According to r2SCAN meta-GGA, ordered Li$_3$HfZr$_{2.5}$Ti$_{0.5}$Ni$_4$In$_3$Pb (No. 8) has a phonon MFP at 50% of cumulative κ$_L$ at room temperature from the Boltzmann transport equation with r2SCAN of 26.8 nm and a r2SCAN BTE 4ph share of heat-carrying phonon scattering at room temperature of 12.4 %.
At the r2SCAN+rVV10 level, ordered CdSnSb$_{1.5}$P$_{0.5}$ (No. 5) shows a phonon MFP at 50% of cumulative κ$_L$ at room temperature from the Boltzmann transport equation with r2SCAN of 160.5 nm and a r2SCAN BTE 4ph share of heat-carrying phonon scattering at room temperature of 15.8 %.